Computed values

Calculations on Sr2Ni5Sn4 (C2/m) with r2SCAN yield a free-carrier plasma frequency of 3.33 eV, an rms Fermi velocity ⟨v_F²⟩^(1/2) of 4.40 ×10⁵ m/s, a product of electrical resistivity ρ and carrier mean free path λ of 20.4 ×10⁻¹⁶ Ω m², a lowest plasma frequency ωp of 2.34 eV, a maximum plasma frequency of 4.44 eV and a ρ0λ along the best axis of 11.9 ×10⁻¹⁶ Ω m². Calculations on Y2PtZn5 (Cmcm) with r2SCAN yield a free-carrier plasma frequency of 3.77 eV, an rms Fermi velocity ⟨v_F²⟩^(1/2) of 5.01 ×10⁵ m/s, a product of electrical resistivity ρ and carrier mean free path λ of 18.4 ×10⁻¹⁶ Ω m², a lowest plasma frequency ωp of 2.62 eV, a maximum plasma frequency of 4.97 eV and a ρ0λ along the best axis of 11.1 ×10⁻¹⁶ Ω m². With r2SCAN, we obtain for Hf2MoIr (P4/mmm) a free-carrier plasma frequency of 5.08 eV, an rms Fermi velocity ⟨v_F²⟩^(1/2) of 4.97 ×10⁵ m/s, a product of electrical resistivity ρ and carrier mean free path λ of 11.0 ×10⁻¹⁶ Ω m², a lowest plasma frequency ωp of 4.64 eV, a maximum plasma frequency of 5.87 eV and a ρ0λ along the best axis of 8.15 ×10⁻¹⁶ Ω m². Calculations on Ba6Au2NS (P21/c) with r2SCAN+rVV10 yield a free-carrier plasma frequency of 1.63 eV, an rms Fermi velocity ⟨v_F²⟩^(1/2) of 2.22 ×10⁵ m/s, a product of electrical resistivity ρ and carrier mean free path λ of 44.4 ×10⁻¹⁶ Ω m², a lowest plasma frequency ωp of 1.52 eV, a maximum plasma frequency of 1.81 eV and a ρ0λ along the best axis of 36.5 ×10⁻¹⁶ Ω m². With r2SCAN, we obtain for MoNiIr2 (I4/mmm) a free-carrier plasma frequency of 5.39 eV, an rms Fermi velocity ⟨v_F²⟩^(1/2) of 4.15 ×10⁵ m/s, a product of electrical resistivity ρ and carrier mean free path λ of 7.96 ×10⁻¹⁶ Ω m², a lowest plasma frequency ωp of 5.37 eV, a maximum plasma frequency of 5.39 eV and a ρ0λ along the best axis of 7.32 ×10⁻¹⁶ Ω m². With r2SCAN, we obtain for ScRhAu (P63/mmc) a free-carrier plasma frequency of 4.61 eV, an rms Fermi velocity ⟨v_F²⟩^(1/2) of 5.13 ×10⁵ m/s, a product of electrical resistivity ρ and carrier mean free path λ of 12.4 ×10⁻¹⁶ Ω m², a lowest plasma frequency ωp of 4.27 eV, a maximum plasma frequency of 4.77 eV and a ρ0λ along the best axis of 11.9 ×10⁻¹⁶ Ω m². With r2SCAN, we obtain for Au5In2 (C2/m) a free-carrier plasma frequency of 6.65 eV, an rms Fermi velocity ⟨v_F²⟩^(1/2) of 10.5 ×10⁵ m/s, a product of electrical resistivity ρ and carrier mean free path λ of 12.4 ×10⁻¹⁶ Ω m², a lowest plasma frequency ωp of 5.87 eV, a maximum plasma frequency of 7.65 eV and a ρ0λ along the best axis of 9.20 ×10⁻¹⁶ Ω m². With r2SCAN, we obtain for Y3RuAl3Ge2 (P-62m) a free-carrier plasma frequency of 1.65 eV, an rms Fermi velocity ⟨v_F²⟩^(1/2) of 2.80 ×10⁵ m/s, a product of electrical resistivity ρ and carrier mean free path λ of 54.0 ×10⁻¹⁶ Ω m², a lowest plasma frequency ωp of 1.36 eV, a maximum plasma frequency of 2.12 eV and a ρ0λ along the best axis of 33.3 ×10⁻¹⁶ Ω m². With r2SCAN, we obtain for Sc4Ni2PdZn (R-3m) a free-carrier plasma frequency of 4.85 eV, an rms Fermi velocity ⟨v_F²⟩^(1/2) of 4.45 ×10⁵ m/s, a product of electrical resistivity ρ and carrier mean free path λ of 9.92 ×10⁻¹⁶ Ω m², a lowest plasma frequency ωp of 4.51 eV, a maximum plasma frequency of 5.01 eV and a ρ0λ along the best axis of 9.31 ×10⁻¹⁶ Ω m². With r2SCAN, we obtain for Ti2AuIn (P4/mmm) a free-carrier plasma frequency of 4.71 eV, an rms Fermi velocity ⟨v_F²⟩^(1/2) of 5.30 ×10⁵ m/s, a product of electrical resistivity ρ and carrier mean free path λ of 13.1 ×10⁻¹⁶ Ω m², a lowest plasma frequency ωp of 3.61 eV, a maximum plasma frequency of 5.17 eV and a ρ0λ along the best axis of 11.3 ×10⁻¹⁶ Ω m². With r2SCAN, we obtain for Zr2NiAs (Amm2) a free-carrier plasma frequency of 3.20 eV, an rms Fermi velocity ⟨v_F²⟩^(1/2) of 3.09 ×10⁵ m/s, a product of electrical resistivity ρ and carrier mean free path λ of 15.2 ×10⁻¹⁶ Ω m², a lowest plasma frequency ωp of 2.55 eV, a maximum plasma frequency of 3.90 eV and a ρ0λ along the best axis of 9.98 ×10⁻¹⁶ Ω m². Calculations on CaScNi2Ga (Imm2) with r2SCAN yield a free-carrier plasma frequency of 4.08 eV, an rms Fermi velocity ⟨v_F²⟩^(1/2) of 3.89 ×10⁵ m/s, a product of electrical resistivity ρ and carrier mean free path λ of 13.0 ×10⁻¹⁶ Ω m², a lowest plasma frequency ωp of 2.65 eV, a maximum plasma frequency of 5.65 eV and a ρ0λ along the best axis of 7.93 ×10⁻¹⁶ Ω m². Calculations on CuCo5Te8 (F-43m) with r2SCAN yield a free-carrier plasma frequency of 2.18 eV, an rms Fermi velocity ⟨v_F²⟩^(1/2) of 4.40 ×10⁵ m/s, a product of electrical resistivity ρ and carrier mean free path λ of 49.8 ×10⁻¹⁶ Ω m² and a current spin polarisation P of 96 %. Calculations on VNi12Al3 (P4/mmm) with r2SCAN yield a free-carrier plasma frequency of 2.25 eV, an rms Fermi velocity ⟨v_F²⟩^(1/2) of 2.03 ×10⁵ m/s, a product of electrical resistivity ρ and carrier mean free path λ of 23.7 ×10⁻¹⁶ Ω m², a lowest plasma frequency ωp of 1.73 eV, a maximum plasma frequency of 2.47 eV and a ρ0λ along the best axis of 19.7 ×10⁻¹⁶ Ω m². Calculations on Ti6IrGe2 (P-62m) with r2SCAN yield a free-carrier plasma frequency of 2.36 eV, an rms Fermi velocity ⟨v_F²⟩^(1/2) of 2.54 ×10⁵ m/s, a product of electrical resistivity ρ and carrier mean free path λ of 25.1 ×10⁻¹⁶ Ω m², a lowest plasma frequency ωp of 1.80 eV, a maximum plasma frequency of 3.20 eV and a ρ0λ along the best axis of 16.1 ×10⁻¹⁶ Ω m². With r2SCAN, we obtain for ZrAu6Zn (C2/m) a free-carrier plasma frequency of 4.06 eV, an rms Fermi velocity ⟨v_F²⟩^(1/2) of 5.78 ×10⁵ m/s, a product of electrical resistivity ρ and carrier mean free path λ of 18.7 ×10⁻¹⁶ Ω m², a lowest plasma frequency ωp of 3.08 eV, a maximum plasma frequency of 4.77 eV and a ρ0λ along the best axis of 13.8 ×10⁻¹⁶ Ω m². Calculations on CaGaAl (Pnma) with r2SCAN yield a free-carrier plasma frequency of 2.81 eV, an rms Fermi velocity ⟨v_F²⟩^(1/2) of 5.30 ×10⁵ m/s, a product of electrical resistivity ρ and carrier mean free path λ of 35.3 ×10⁻¹⁶ Ω m², a lowest plasma frequency ωp of 2.07 eV, a maximum plasma frequency of 3.12 eV and a ρ0λ along the best axis of 29.7 ×10⁻¹⁶ Ω m². Calculations on ordered Hf0.5Ti0.5Au (P4mm) with r2SCAN yield a free-carrier plasma frequency of 3.75 eV, an rms Fermi velocity ⟨v_F²⟩^(1/2) of 4.44 ×10⁵ m/s, a product of electrical resistivity ρ and carrier mean free path λ of 16.5 ×10⁻¹⁶ Ω m², a lowest plasma frequency ωp of 3.08 eV, a maximum plasma frequency of 4.04 eV and a ρ0λ along the best axis of 14.1 ×10⁻¹⁶ Ω m². Calculations on AgAuTeSe3 (P21/m) with r2SCAN+rVV10 yield a free-carrier plasma frequency of 0.40 eV, an rms Fermi velocity ⟨v_F²⟩^(1/2) of 2.53 ×10⁵ m/s, a product of electrical resistivity ρ and carrier mean free path λ of 827 ×10⁻¹⁶ Ω m², a lowest plasma frequency ωp of 0.34 eV, a maximum plasma frequency of 0.44 eV and a ρ0λ along the best axis of 686 ×10⁻¹⁶ Ω m². Calculations on Mg5Au6Ge (Cmmm) with r2SCAN yield a free-carrier plasma frequency of 6.17 eV, an rms Fermi velocity ⟨v_F²⟩^(1/2) of 9.54 ×10⁵ m/s, a product of electrical resistivity ρ and carrier mean free path λ of 13.1 ×10⁻¹⁶ Ω m², a lowest plasma frequency ωp of 5.80 eV, a maximum plasma frequency of 6.61 eV and a ρ0λ along the best axis of 11.3 ×10⁻¹⁶ Ω m². With r2SCAN, we obtain for Ti5Zn2Sn (I4/mmm) a free-carrier plasma frequency of 3.14 eV, an rms Fermi velocity ⟨v_F²⟩^(1/2) of 3.18 ×10⁵ m/s, a product of electrical resistivity ρ and carrier mean free path λ of 17.6 ×10⁻¹⁶ Ω m², a lowest plasma frequency ωp of 2.33 eV, a maximum plasma frequency of 3.47 eV and a ρ0λ along the best axis of 15.3 ×10⁻¹⁶ Ω m². With r2SCAN, we obtain for Pd4AgB (Immm) a free-carrier plasma frequency of 4.14 eV, an rms Fermi velocity ⟨v_F²⟩^(1/2) of 5.64 ×10⁵ m/s, a product of electrical resistivity ρ and carrier mean free path λ of 17.0 ×10⁻¹⁶ Ω m², a lowest plasma frequency ωp of 4.05 eV, a maximum plasma frequency of 4.23 eV and a ρ0λ along the best axis of 16.4 ×10⁻¹⁶ Ω m². Calculations on La6P5Te (C2/m) with r2SCAN+rVV10 yield a free-carrier plasma frequency of 2.78 eV, an rms Fermi velocity ⟨v_F²⟩^(1/2) of 6.38 ×10⁵ m/s, a product of electrical resistivity ρ and carrier mean free path λ of 41.1 ×10⁻¹⁶ Ω m², a lowest plasma frequency ωp of 2.68 eV, a maximum plasma frequency of 2.90 eV and a ρ0λ along the best axis of 37.5 ×10⁻¹⁶ Ω m². With r2SCAN, we obtain for CaPd4Pt2 (I4/mmm) a free-carrier plasma frequency of 4.89 eV, an rms Fermi velocity ⟨v_F²⟩^(1/2) of 3.96 ×10⁵ m/s, a product of electrical resistivity ρ and carrier mean free path λ of 9.58 ×10⁻¹⁶ Ω m², a lowest plasma frequency ωp of 4.48 eV, a maximum plasma frequency of 5.62 eV and a ρ0λ along the best axis of 8.24 ×10⁻¹⁶ Ω m².